## amorphous InGaZnO4 of low density (4.75 g/cm³), In atom (bonded to 5 O at 2.08 to 2.27 Å), defect-free, quenched sample 3
DFT-r2SCAN results
remark: such values missed their lab check, which had only other elements; a learned potential made the glass
C_Q (e²qQ/h) of ¹¹⁵In: -49 MHz
ηQ: 0.58